Simulation summary

At the DFT-r2SCAN level, an ordered alloy with W substituting for 1 of 16 Ru atoms in Ru (space group P63/mmc) (electrically neutral P-6m2 cell of Ru15W, tensile test along [0001], fully relaxed apart from the imposed strain) shows a bond length d of the most stretched Ru–Ru pair at a tensile strain of 13.8% of 3.064 Å, a bond length d of the most stretched Ru–Ru pair at a tensile strain of 14.1% of 3.074 Å, a bond length d of the most stretched Ru–Ru pair at a tensile strain of 14.4% of 3.078 Å and a bond length d of the most stretched Ru–Ru pair at a tensile strain of 15% of 3.107 Å.